Calculated properties

When the reaction [C6H5N]H* + Mo(NMe2)4 → [C6H5N]Mo(NMe2)3* + HNMe2 (Mo(NMe2)4 = tetrakis(dimethylamido)molybdenum) at a full inhibitor layer of aniline (bound by aniline → C6H6N* + ½ H2; 2.0 per nm²) on W(110) (clean surface) (1.48 nm² cell) is calculated with r2SCAN+rVV10 (remark: not checked against measurements), the apparent barrier (transition state vs. separated reactants) is 0.01 eV, the E_a from the adsorbed state is 0.97 eV, the E(adsorbed products) − E(separated reactants) is -1.40 eV and the E(separated products) − E(separated reactants) is -1.25 eV.
When the reaction Mo(CO)6 → Mo(CO)5* + CO at a full inhibitor layer of HCOOH (bound by HCOOH + OH* → CHO2* + H2O; 4.1 per nm²), less one molecule per cell, on a-SiO2 (4.1 OH/nm²) (1.45 nm² cell) is calculated with rev-vdW-DF2//r2SCAN+rVV10 (remark: not checked against measurements; one patch of a glass that a learned potential made; the slab has a lower form), the apparent barrier (transition state vs. separated reactants) is 1.15 eV, the E_a from the adsorbed state is 1.74 eV, the transition-state destabilization by the inhibitor (positive if raised), inhibited minus uninhibited surface at their respective best sites is 0.63 eV, the E(adsorbed products) − E(separated reactants) is 0.97 eV and the E(separated products) − E(separated reactants) is 1.07 eV.
We ran r2SCAN+rVV10 on the reaction Hf(NMe2)4 → C8H23HfN4* + H* (by C-H scission; Hf(NMe2)4 = tetrakis(dimethylamido)hafnium) at a full inhibitor layer of butanal (bound by butanal → C4H7O* + ½ H2; 5.9 per nm²), less one molecule per cell, on Mo(110) (clean surface) (1.54 nm² cell) (remark: not checked against measurements) and found that its apparent barrier (transition state vs. separated reactants) is 1.42 eV, its E_a from the adsorbed state is 2.19 eV and its transition-state destabilization by the inhibitor (positive if raised), inhibited minus uninhibited surface at their respective best sites is 4.67 eV.
We ran ωB97M-V//r2SCAN+rVV10 on the reaction HfCl4 → HfCl3* + Cl* at a full inhibitor layer of iodoethane (bound by EtI → C2H5* + I*; 1.7 per nm²) on a-HfO2 (6.7 OH/nm²) (1.19 nm² cell) (remark: not checked against measurements; one patch of a glass that a learned potential made) and found that its apparent barrier (transition state vs. separated reactants) is -0.88 eV, its E_a from the adsorbed state is 1.02 eV, its transition-state destabilization by the inhibitor (positive if raised), inhibited minus uninhibited surface at their respective best sites is 1.67 eV and its E(adsorbed products) − E(separated reactants) is -1.42 eV.
When the reaction C4H9S* + H2 → BuSH + H* at a full inhibitor layer of butanethiol (bound by BuSH → C4H9S* + ½ H2; 6.1 per nm²) on Cu(111) (clean surface) (1.48 nm² cell) is calculated with RPBE//r2SCAN+rVV10 (remark: r2SCAN+rVV10 missed its lab check on layers' densities and losses; a higher saddle may lie on the way), the apparent barrier (transition state vs. separated reactants) is 1.44 eV and the maximum barrier from a local minimum on the reaction path is 0.60 eV.
We ran r2SCAN+rVV10 on the reaction Hf(MeCp)2Me(OMe) → C14H19HfO* + H* (by C-H scission; Hf(MeCp)2Me(OMe) = methoxo(methyl)bis(methylcyclopentadienyl)hafnium) at a full inhibitor layer of ethanol (bound by EtOH → C2H5O* + ½ H2; 5.7 per nm²) on Ru(0001) (clean surface) (1.57 nm² cell) (remark: not checked against measurements; an unconfirmed saddle) and found that its apparent barrier (transition state vs. separated reactants) is 0.97 eV, its E_a from the adsorbed state is 1.56 eV and its transition-state destabilization by the inhibitor (positive if raised), inhibited minus uninhibited surface at their respective best sites is 3.29 eV.
When the reaction N-H* + HfCl4 → N-HfCl3* + HCl at a full inhibitor layer of CF3COOH (bound by CF3COOH + NH2* → C2O2F3* + NH3; 3.4 per nm²) on NH2/NH-terminated amorphous Si3N4 (4.3 NH2/nm², 4.3 NH/nm²) (1.16 nm² cell) is calculated with ωB97M-V//r2SCAN+rVV10 (remark: not checked against measurements; from a constrained structure, not a true saddle; its edge-sharing tetrahedra may be unusually reactive; one patch of a glass that a learned potential made; the slab has a lower form), the apparent barrier (transition state vs. separated reactants) is 0.28 eV, the E_a from the adsorbed state is 1.51 eV and the transition-state destabilization by the inhibitor (positive if raised), inhibited minus uninhibited surface at their respective best sites is 1.61 eV.
We ran ωB97M-V//r2SCAN+rVV10 on the reaction O-[C3H9Si]* + Ru(EtCp)2 → O-Ru(EtCp)* + [C3H9Si]EtCp (Ru(EtCp)2 = bis(ethylcyclopentadienyl)ruthenium) at a full inhibitor layer of (dimethylamino)trimethylsilane (bound by SiMe3(NMe2) + H* → SiC3H9* + C2H7N; 2.7 per nm²), less one molecule per cell, on a-Al2O3 (7.2 OH/nm²) (1.11 nm² cell) (remark: not checked against measurements; one patch of a glass that a learned potential made; the slab has a lower form) and found that its apparent barrier (transition state vs. separated reactants) is 2.77 eV, its E_a from the adsorbed state is 3.84 eV, its E(adsorbed products) − E(separated reactants) is 2.67 eV and its E(separated products) − E(separated reactants) is 3.76 eV.